Simulation summary

We ran MACE-MPA-0 (machine-learned potential) on WMoIrAl (space group No. 216) (remark: without LO-TO splitting) and found that its top zone-centre optical mode is 274 1/cm.